## tetragonal CaPaAsO2 (I4mm)
r2SCAN results
shortest Pa–O bond length: 2.19 Å
shortest Ca–O bond length: 2.34 Å
shortest Pa–As bond length: 3.17 Å

## hexagonal UIrSn (P-62m), 119Sn Mössbauer spectrum
r2SCAN results
δ(Sn) relative to CaSnO3 or SnO2: 1.64 mm/s

## BaCdOTe (P63mc)
HSE06 results
calculated direct band gap: 2.58 eV
calculated band gap with SOC: 2.30 eV
calculated direct gap E_g,dir with spin-orbit coupling included: 2.30 eV

## monoclinic Tl4GeS4 (Cc)
r²SCAN+rVV10 results
elastic tensor component C11: 27.3 GPa
elastic tensor component C12: 17.5 GPa
elastic tensor component C13: 23.6 GPa
elastic tensor component C22: 35.3 GPa
elastic tensor component C23: 16.4 GPa
elastic tensor component C33: 34.3 GPa

## tetragonal FePt6In (P4/mmm)
r2SCAN results
mean Bader charge on iron atoms: 1.08 e
mean Bader charge on platinum atoms: -0.37 e
mean Bader charge on indium atoms: 1.12 e

## tetragonal In3Te2Se (I4/mmm)
r²SCAN+rVV10 results
5s orbital population per In atom (occupied states): 1.4
mean energy of the filled indium 5s states measured from the Fermi level: -4.78 eV
5p orbital population per In atom (occupied states): 1.5
5s orbital population per Te atom (occupied states): 1.7
mean energy of the filled tellurium 5s states measured from the Fermi level: -11.80 eV
5p orbital population per Te atom (occupied states): 4.2

## monoclinic RhPt8Al2 (C2/m)
r2SCAN results
cell volume per atom: 14.8 Å^3/atom

## tetragonal Au8In (I4/mmm)
r2SCAN results
formation energy from the elements: -0.06 eV/atom